## zinc-blende ZnSe (F-43m), point defect Rh_Zn
r²SCAN with HSE06 band edges results
remark: such peaks were too low in GaN
emission peak energy for radiative electron capture in charge state +1: 1.70 eV

## amorphous SiO2 containing 1.4 free OH per nm², ligand transfer O* + SOF2 → O-SOF* + F*, which hands F to a top Si atom (originally bonded to 4 O), 1.45 nm² cell
HSE06-D3(BJ)//r²SCAN+rVV10 results
remark: not checked against measurements; one patch of a glass that a learned potential made; the site is in a strained three-membered ring; the surface is metastable, as it has a lower form
ΔE_ads before reaction (negative if bound): -0.48 eV
product energy with respect to the separated reactants: -1.94 eV

## C (Fd-3m), S on C's site at the 90° Shockley partial, Burgers vector 1/6⟨112⟩, line along ⟨110⟩, glide plane (111), core structure: glide set, with the double-period reconstruction, one defect per 10.1 Å of line
DFT (r2SCAN) results
remark: not checked against measurements
charge transition level ε(+2/+1) at the dislocation core, relative to the bulk VBM: 0.39 eV
charge transition level ε(+1/0) at the dislocation core, relative to the bulk VBM: 1.20 eV
charge transition level ε(0/-1) at the dislocation core, relative to the bulk VBM: 3.46 eV
charge transition level ε(-1/-2) at the dislocation core, relative to the bulk VBM: 3.56 eV
charge transition level ε(+2/+1) in the bulk, relative to the VBM: 1.87 eV
charge transition level ε(+1/0) in the bulk, relative to the VBM: 3.18 eV

## zinc-blende gallium antimonide (F-43m), B_i migration, path: the lowest for long-range travel, charge +1
DFT (r2SCAN) results
remark: not checked against measurements
migration energy: 0.75 eV

## heavily beryllium-doped BAs (F-43m, 1.1×10²¹ dopant atoms/cm³ on 3.12% of the boron sites), periodic array of neutral dopants, at the undoped r2SCAN lattice, no spin-orbit coupling
HSE06 on r²SCAN geometries results
remark: not checked against measurements
carrier group velocity at the Fermi surface divided by that of the pristine host band, corrected for the array's zone folding: 1
spectral weight retained by the unfolded band at EF: 93 %
fraction of the band's weight on beryllium at the Fermi surface: 2.9 %
replaced-atom character of the undoped band at the Fermi surface: 1.4 %

## a Ge dangling bond (backed by two Ge and one O) near the interface of SiO2 on Ge(001), 0.6 Å into the Ge from interface 1, total charge 0, reaction: Ge• + HCl → Ge-Cl + H
DFT (r2SCAN) results
remark: one path at one site in one model; a route with other bond changes is lower; the released atom ends up bonded, not free; an end point may not be fully relaxed; may include a change elsewhere in the stack; more than one step, with one saddle converged; the path dips below its start; not checked against measurements
forward reaction barrier: 1.27 eV

## Si(100)-2×1 slab with the dangling bond of every dimer atom saturated by one H, reaction Si-H* + TaF5 → Si-TaF4* + HF (ligand exchange on a hydrogen-ended surface), 1.18 nm² cell
HSE06-D3(BJ)//r²SCAN+rVV10 results
remark: not checked against measurements
ΔE_ads of the pre-reaction complex (negative when bound): -0.65 eV
energy of reaction ΔEr (reactants and products both separated): 0.86 eV
relative energy of the adsorbed product state before desorption (separated reactants = 0): 0.65 eV
desorption energy E_des of the gaseous product: 0.21 eV

## zircon (ZrSiO4), nearest-neighbor P_Si–F_O pair, charge -1, spin 1/2, about C1 symmetry, nucleus: P with 3 O at 1.62 to 1.65 Å, part of the defect, 3.06 Å from the atom with the most spin
r²SCAN on HSE06 geometries results
remark: this charge is never the stable one
net unpaired spin inside the atomic Voronoi polyhedron: 0.044 electrons

## entrance-channel complex of gas-phase protonolysis, CoCl2 + CH3CH(CH3)OH → Co(CH3CH(CH3)O)Cl + HCl, quartet
PW6B95-D3(BJ)//ωB97X-D3(BJ) results
remark: not checked against measurements
enthalpy relative to the separated reactants at 298 K: -95.0 kJ/mol

## bulk AlAs (F-43m) in which 3.12% of the arsenic sites are occupied by germanium (impurity density 6.8×10²⁰ cm⁻³), periodic array of neutral dopants, at the undoped r2SCAN lattice, no spin-orbit coupling
HSE06 on r²SCAN geometries results
remark: not checked against measurements; the mass is rough, as the band is strongly mixed
carrier group velocity at the Fermi surface divided by that of the pristine host band, corrected for the array's zone folding: 1.02

## amorphous ternary oxide containing gallium and zinc in a mole ratio of 2 to 1, O atom (bonded to 2 Ga and 1 Zn; 2.87 Å from the defect) at an O vacancy holding two H (charge +2; as one H on metal and a hydroxyl; the missing O was bonded to 2 Ga and 1 Zn; nearest metals Ga at 1.7 Å, Zn at 2.0 Å, Ga at 2.5 Å, Zn at 2.9 Å and Ga at 3.1 Å)
HSE06 on r²SCAN geometries results
remark: such values missed their lab check; a learned potential made the glass; includes a lasting rearrangement of the glass
¹⁷O quadrupole coupling constant (C_Q): 4.80 MHz

## additional N atom in a-Ti35Si22N43, in one cell, at the highest saddle of the easiest endless path, with nearby atoms Si 1.81, Ti 1.93, Ti 1.95, Si 1.98 Å away, without zero-point energy
PBEsol on rescaled r²SCAN geometries results
remark: not checked against measurements; exchange with the host's own atoms wasn't searched, and may be easier; for H in metallic glasses such barriers are mostly above the measured ones; a learned potential made the glass
per-atom activation energy of the permeation coefficient with N2 gas as the reference state: 0.07 eV
activation energy for diffusion: 1.63 eV

## single C adatom on uncoated InAs(110)
r²SCAN+rVV10 results
remark: not checked against measurements; a lower site may have been missed; one such structure, met by chance
adsorption energy referenced to the free atom, for the incorporated or reconstructed state: -4.183 eV

## TS of the ligand exchange MoOCl3(g) + SiH2Cl2(g) → MoH(O)Cl2(g) + SiHCl3(g), doublet path
ωB97X-D3(BJ) results
forming Si–Cl bond length: 2.35 Å
BO_Mayer(Si–Cl) of the forming bond: 0.63

## the reaction RuCl2(CO)3* → RuCl(CO)3* + Cl* on Ru/Si-terminated CsCl-type RuSi(110) precovered with 6.2 CH3 per nm², 0.97 nm² cell
harmonic transition-state theory on optB88-vdW//rev-vdW-DF2 results
remark: the same calculation in rev-vdW-DF2 missed its lab check on clean surfaces' barriers; the barrier may be too high, as the path starts above the reactants' lowest state; the saddle has no imaginary mode on a rigid slab; the surface itself rearranges; the layer rearranges into a higher form than its reference, and a lower one may exist; may be too fast, as any rise to the separated fragments isn't counted
base-10 logarithm of the reaction probability per incident gas molecule at 300 °C, if not blocked by the layer: -2.1

## pristine palladium (111) substrate, surface Pd atom (bonded to 9 Pd, and to O of the adsorbate; 0.1 Å above the adsorbate-free surface's top heavy atom; one of 3 alike) beside intact adsorbed RuO4, coverage 0.95 per nm²
r²SCAN+rVV10 results
lower end of the Pd–Pd bond-length range: 2.74 Å
longest Pd–Pd bond: 2.82 Å
Pd–O bond length to the adsorbate: 2.04 Å